DFT results

1. near-interfacial silicon vacancy in a SiO2/Si0.75Ge0.25 heterostructure ((001) orientation, Si0.75Ge0.25 strained in plane to match silicon), 4.8 Å into Si0.75Ge0.25 from interface 2, local environment 1 Ge + 3 Si: TASK (remark: one site in one model; a nearby site is lower; a lower state of another sort isn't counted; includes a wider rearrangement of the stack; the same calculation in HSE06 missed its lab check) U_eff = E(q+1) + E(q−1) − 2E(q) at q = -1 0.38 eV
2. gas-phase dissociative ionization e⁻ + AlMe2(NCO) → AlMe(NCO) + CH3⁺ + 2 e⁻: CCSD(T)//ωB97X-D3(BJ) (remark: not checked against measurements) thermodynamic threshold energy at 0 K 13.39 eV
3. amorphous InGaZnO4 of low density (4.75 g/cm³), Zn atom (bonded to 4 O and 1 H; to 4 O without the defect; 2.13 Å from the defect) at interstitial H (charge -1; as H on metal; nearest metals Zn at 1.6 Å, In at 2.1 Å, Zn at 2.1 Å, Ga at 3.0 Å and In at 3.2 Å): r2SCAN (remark: not checked against measurements; a learned potential made the glass; usually not the lowest form at this charge; without the cell's charged background, about 0.2 eV higher per unit of positive charge; with the core hole its sign may differ) initial-state Zn 1s binding energy relative to the average for zinc in the defect-free film 0.16 eV, initial-state ΔBE(Zn 1s) vs. the same atom without the defect -0.07 eV
4. the gas-phase dissociation InH3(C2H4) → InH3 + C2H4: PBE0-D3(BJ)//ωB97X-D3(BJ) (remark: not checked against measurements) BDE(0 K) 0.35 eV
5. SiI3OH adsorbed on the Si-terminated (112) surface of tetragonal WSi2: optB88-vdW//rev-vdW-DF2 (remark: the same calculation in rev-vdW-DF2 missed its lab check) adsorption energy E_ads (negative = bound) -0.91 eV, formation energy ΔEf with respect to gaseous H2O, SiH4, HI and H2 -3.81 eV
6. gaseous AgBr, name: silver monobromide: ωB97X-D3(BJ) Ag partial atomic charge (Hirshfeld) 0.40 e, Br partial atomic charge (Hirshfeld) -0.40 e
7. substitutional fluorine impurity (F_O) in an amorphous oxide of Ga and Zn in the atomic ratio 1:5, O site with Ga–O = 1.82 Å and Zn–O = 1.94, 2.07, 2.11 Å before defect formation: HISS (remark: a learned potential made the glass; not checked against measurements; one site in one model) reaction energy ΔE for V_O (charge 0) + ½F2 → filled site (charge +1) with EF at the conduction band minimum (negative if favourable) -3.93 eV, reaction energy ΔE for V_O (charge +2) + ½F2 → filled site (charge +1) with EF at the conduction band minimum (negative if favourable) -5.42 eV
8. ordered Hf0.5Zr0.5O2 (Pc, No. 7), Mg_{i}, ordered alloy, at the energy minimum of the migration path: r2SCAN (remark: a rival form or path lies close; not checked against measurements) relaxation volume in charge state +2 with the Fermi level at the valence band maximum 15.6 Å^3, relaxation volume ΔV_rel of the +2 charge state, Fermi energy at the conduction band edge 19.8 Å^3
9. polar orthorhombic HfO2 (space group Pca2_1) with 6.25% of the cations replaced by Y and 6.25% by Nb, (001)-oriented film, ε = -2% (biaxial), one Hf28Y2Nb2O64 special quasirandom structure, monodomain, x1 along the long cell axis, x3 along P referenced to fluorite: r2SCAN+rVV10 clamped-ion e33 0.67 C/m², internal-strain contribution to the piezoelectric constant e33 -1.49 C/m², unrelaxed-ion elastic constant C33 465 GPa
10. gas-phase ion-pair formation e⁻ + Zr(NHMe)4 → Zr(NHMe)3⁺ + NHMe⁻ + e⁻: r2SCAN-D4//ωB97X-D3(BJ) (remark: not checked against measurements) thermodynamic threshold energy at 0 K 8.77 eV
11. otherwise hydrogen-terminated silicon (001)-(2×1) with one antimony atom just below the adsorption site, reaction Si2H6(g) → SiH3* + SiH3* (dissociative adsorption) at the two atoms of one dimer (bare Si and bare Si), surface cell area 2.36 nm²: rev-vdW-DF2//r2SCAN+rVV10 (remark: r2SCAN+rVV10 missed its lab check on barriers; a lower path may exist) activation energy from the adsorbed state 1.32 eV, apparent activation energy (TS relative to the separated reactants) 0.89 eV, reverse activation barrier Ea(rev) 2.54 eV, effective energy barrier (largest climb from any state to any later state on the path) 1.32 eV
12. bare anatase TiO2(101), surface Ti atom (bonded to 5 O, and to O of the adsorbate; 0.6 Å below the adsorbate-free surface's top heavy atom) beside intact adsorbed MoO2Cl2, coverage 0.86 per nm²: PBEsol ΔSCF on r2SCAN+rVV10 geometries (remark: its lab check passed, but had no case like this; partly dissociated, with a bond stretched by over 18%; its calibration, in a metal, may not carry over; less sure for a transition metal in a compound) EB(Ti 2p3/2) (adsorbate-free surface E_vac = 0, calibrated to one experimental line) 463.02 eV
13. alpha-Al2O3, nearest-neighbor V_{O}–Cl_{O} pair, charge 0, spin 1/2, about C1 symmetry, nucleus: Cl with 4 Al at 2.17 to 2.33 Å, part of the defect, 2.27 Å from the atom with the most spin: HSE06 ³⁵Cl quadrupole coupling constant 15.0 MHz, EFG asymmetry (Vxx − Vyy)/Vzz 0.50, atomic spin population (Voronoi partitioning) 0.019 electrons, s-orbital spin population in the atom's PAW sphere 0.002 electrons, atomic p spin population ρp (PAW sphere) 0.002 electrons, d-orbital spin population in the atom's PAW sphere 0.006 electrons
14. the gas-phase insertion MoOCl3 + SiCl2 → MoO(SiCl3)Cl2: PBE0-D3(BJ)//ωB97X-D3(BJ) (remark: the same calculation in ωB97M-V missed its lab check on transition metals' reaction enthalpies) heat of reaction ΔH at 298 K -185.1 kJ mol⁻¹
15. gas-phase dissociation LuMe → Lu + CH3: r2SCAN-D4//ωB97X-D3(BJ) (remark: not checked against measurements; an atom's spin-orbit lowering may be too small) BDE(0 K) 2.92 eV
16. polar orthorhombic HfO2 (space group Pca2_1) with 9.38% of the cations replaced by Sc and 9.38% by P, fully relaxed, one Hf26Sc3P3O64 special quasirandom structure (SQS), single-domain, x_1 along the long axis and x_3 along P, with P referenced to fluorite: r2SCAN (remark: not checked against measurements; functionals disagree widely) piezoelectric tensor component d33 0.5 pm/V, effective d33,f of a film clamped by its substrate, along c -1.69 pm/V